Within r2SCAN-D4/SMD//B3LYP-D4, the aqueous cleavage of the Si-C bond of SiF3-CH2CH2SiH3 (a cluster model of SiC or SiCO) by F⁻ (3 further explicit waters, etchant at 1 mol/L, an alternative to the lowest path found, associative path) (remark: this method missed its lab check) is found to have a Δ‡G at 25 °C (greatest increase from the reactants or any preceding local minimum) of 118.7 kJ/mol. Within rev-vdW-DF2 with HSE06 band edges, Pb incorporated on the Al sublattice (Pb_Al) in ordered AlSb0.125As0.875 in F-43m (ordered alloy, 16e, As×4 at 2.48 Å on average, atoms exchanged with elemental reservoirs) (remark: not checked against measurements) is found to have a formation energy ΔE_f with the Fermi level at the center of the bandgap of 1.88 eV and a ground-state defect charge for E_F − E_V = E_g/2 of 1 e. Within r²SCAN, a Li–Fe defect pair (Li_i–Fe_Ga) in gallium(III) nitride (charge 0, Cs symmetry, local vibrational mode: the 3rd highest of 6, in a phonon gap) (remark: its lab check passed, but had no case like this) is found to have a harmonic isotope shift for ⁷Li → ⁶Li substitution at the defect Li site of 20.2 1/cm. Within PBEsol ΔSCF on HSE06 geometries, a C atom (bonded to 3 Si at 1.79 to 1.80 Å; 1.7 Å from the defect's centre; 0.4 Å into the 4H-SiC from the interface) at interstitial H (charge -1; 1.2 Å into the amorphous SiO2 from the interface) in a stack of SiO2 on 4H-SiC(1-100) (remark: atoms' shifts narrowly missed their lab check; one small model of the interface; its carriers may lie in a trap of the stack's own; the H stays a proton, with its electrons on the stack's own atoms) is found to have a ΔE_B(C 1s) relative to the mean E_B inside the 4H-SiC without the defect of -1.91 eV, a C 1s initial-state shift with respect to the average binding energy in the interior of the 4H-SiC without the defect of -1.98 eV and a final-state contribution to the C 1s core-level shift relative to the mean line inside defect-free 4H-SiC of 0.07 eV. The recoil ejection of SiHCl from the surface of (2×1)-reconstructed Si(100) surface with one H per dimer atom, to which 2.5 HCl per nm² are then added (outward momentum normal to the surface imparted to the entire SiHCl moiety, attached via 2 Si–Si bonds with its Si lying 3.12 Å beneath the topmost atom, 1.18 nm² simulation cell, 0 K) was studied in PBEsol on r2SCAN geometries (remark: the same calculation in r2SCAN missed its lab check on differences between elements' cohesive energies), where its rigid separation energy of neutral SiHCl from the surface (no atoms relaxed) equals 4.51 eV. Within r2SCAN + Landauer transport, Mn_Sc substitutional defect at the Σ3 (112)/[1-10] symmetric tilt GB in L1₂ Al3Sc (number of solute atoms per unit GB area = 0.61 nm⁻²) (remark: this method missed its lab check on pure metals' clean boundaries; what a magnetic solute adds depends strongly on the functional; may not be converged) is found to have a specific resistance, ↑ spin channel only of 3.80 fΩ m² and a RA_↓ of 3.60 fΩ m². Within PBEsol ΔSCF on HSE06 geometries, an O atom (bonded to 2 Si at 1.67 to 1.68 Å with an angle of 139°; 1.7 Å from the defect's centre; at the interface) at a Si dangling bond (backed by two Si and one O) (charge 0; spin moment 1 μB; 0.7 Å into the Si from the interface) in a stack of HfSiO4 on (001) silicon (remark: atoms' shifts narrowly missed their lab check; one small model of the interface) is found to have an initial-state component of the O 1s binding-energy shift, referenced to the average peak position inside the pristine a-HfSiO4 of 0.60 eV and a final-state contribution to the O 1s core-level shift relative to the mean line inside defect-free amorphous HfSiO4 of -0.78 eV. A Ga atom (bonded to 5 O; 3.25 Å from the defect) at an O vacancy with one H 2.1 Å away (charge -1; as H on metal; the missing O was bonded to 1 In and 2 Ga; the metals nearest to the vacant site are Ga at 1.6 Å, Ga at 1.6 Å, In at 2.3 Å, Ga at 3.5 Å and Ga at 3.8 Å) in amorphous In-Ga-Zn oxide (In:Ga:Zn = 2:3:1) was studied in LAK on r2SCAN geometries (remark: such values missed their lab check; a learned potential made the glass; metals trap two of the electrons, and in HSE06 such forms are almost never as stable as charge +1), where its ⁷¹Ga quadrupole coupling constant (C_Q) equals 15.1 MHz. C on Si's site next to Ga on Si's site in 4H-SiC in P63mc (4H polytype, charge -1, on the Si site with 4 C at 1.89 to 1.90 Å and the Si site with 4 C at 1.88 to 1.89 Å, atom: C with 3 Si at 1.83 to 1.84 Å and 1 Ga at 1.98 Å, 2.0 Å from the defect) was studied in r²SCAN, where its ground-state Bader charge of C equals -2.57 e and its C Bader charge variation ΔQ with respect to the perfect lattice equals 0.20 e. an O vacancy near the interface of a-HfO2 on ML WSe2 (interface 1, depth 2.5 Å into a-HfO2, 3 hafnium neighbors) was studied in HSE06+D3(BJ) (remark: one site in one model; one charge is only metastable; the defect moves or rebonds away from this site; a lower structure may be missing; this method missed its lab check), where its CTL (+2/+1) referenced to the VBM of single-layer WSe2 equals 2.28 eV, its (+2/+1) transition level below the conduction band minimum of monolayer WSe2 equals -0.53 eV, its E_t − E_v (+2/+1), a-HfO2 equals 4.64 eV, its trap depth below the conduction band of amorphous HfO2, +2/+1 transition equals 0.92 eV, its CTL (+2/0) referenced to the VBM of single-layer WSe2 equals 1.91 eV and its (+2/0) transition level below the conduction band minimum of monolayer WSe2 equals -0.17 eV. Within HSE06 on r2SCAN geometries, an H atom (of a hydroxyl; nearest O at 0.973 and 2.18 Å; its O has In at 2.19 Å (which has 6 O), In at 2.27 Å (6 O), In at 2.29 Å (5 O)) at interstitial H (charge -1; as a hydroxyl; nearest metals In at 2.6 Å, In at 2.7 Å, In at 2.7 Å, In at 2.9 Å and In at 3.5 Å) in amorphous In2O3 (remark: such values missed their lab check, which had only other elements; a learned potential made the glass; it may ionize in a larger cell; metals trap two of the electrons, and in HSE06 such forms are almost never as stable as charge +1; includes a lasting rearrangement of the glass) is found to have a C_Q (e²qQ/h) of ²H of 0.277 MHz and an EFG asymmetry parameter η of 0.00. A surface Co atom (bonded to 7 Si, and to Zr of the adsorbate; 0.6 Å below the adsorbate-free surface's top heavy atom; one of 3 alike) beside intact adsorbed ZrCp(NMe2)3 on clean CoSi2(111) surface with Si–Co–Si trilayer termination (surface coverage 0.91 nm⁻²) was studied in r2SCAN ΔSCF on r2SCAN+rVV10 geometries (remark: its lab check passed, but had no case like this; partly dissociated, with a bond stretched by over 18%), where its Co 2p3/2 chemical shift referenced to the substrate's own Co 2p3/2 line equals -0.17 eV, its initial-state contribution to the substrate-referenced cobalt 2p3/2 binding-energy shift equals -0.08 eV and its relaxation contribution to the Co 2p3/2 chemical shift with respect to the substrate peak equals -0.09 eV.